First-principles data

Compound	Space group	Method	Result
In$_{17}$Sr$_{2}$	No. 166	r²SCAN	interband ε2 (3 eV) 7.7; interband ε2 (5 eV) 2.3
C$_{13}$H$_{14}$N$_{2}$O$_{6}$S	No. 2	r²SCAN+rVV10	formation energy -0.41 eV/atom
RhSrAs	No. 109	r²SCAN	unscreened plasma energy of free electrons 2.84 eV; lowest plasmon 13.45 eV; plasmonic quality −ε1/ε2 at 633 nm 0.40; sunlight absorbed by an opaque piece 48 %; daylight through a 10 nm film 41 %; width of hyperbolic range 0.00 eV
Au4In	P21/c	r²SCAN	unscreened plasma energy of free electrons 5.85 eV; least unscreened plasma energy over polarisations 5.09 eV; plasmonic quality −ε1/ε2 at 633 nm 0.86; sunlight absorbed by an opaque piece 28 %; daylight through a 10 nm film 28 %; width of hyperbolic range 0.00 eV
IrFeY	No. 74	r²SCAN	states at the Fermi level per eV per atom of its element (Y 4d) 0.34; states at the Fermi level per eV per atom of its element (Fe 3d) 0.64; states at the Fermi level per eV per atom of its element (Ir 5d) 0.35
Sc$_{3}$Y	No. 44	r²SCAN	mean Bader basin volume (Y) 26.1 Å³; mean Bader basin volume (Sc) 25.9 Å³
Pu$_{2}$NpCs$_{3}$Se$_{6}$	No. 12	HSE06	calculated band gap 1.78 eV
MnBi$_{2}$K$_{3}$Se$_{6}$	No. 12	r²SCAN+rVV10	states at Fermi level with spin-orbit coupling 0.17 per eV per atom
ordered Zr$_{0.25}$Ti$_{0.75}$Fe	No. 123	r²SCAN	interband ε2 (0.5 eV) 38; interband ε2 (0.75 eV) 29; interband ε2 (1 eV) 21; interband ε2 (1.25 eV) 20; interband ε2 (1.5 eV) 19; interband ε2 (2 eV) 18
C$_{8}$H$_{24}$Cu$_{5}$N$_{34}$	No. 2	r²SCAN+rVV10	electrons per atom (filled shells, Cu 3d) 9.3; band centre from the valence band top (filled shells, Cu 3d) -2.49 eV; electrons per atom (filled shells, C 2p) 3.0; band centre from the valence band top (filled shells, C 2p) -5.65 eV; electrons per atom (filled shells, N 2p) 3.3; band centre from the valence band top (filled shells, N 2p) -5.39 eV
ReRb$_{2}$H$_{9}$	No. 189	r²SCAN	volume 13.6 Å³/atom
PdFeTeO$_{6}$	No. 5	HSE06	calculated band gap 1.35 eV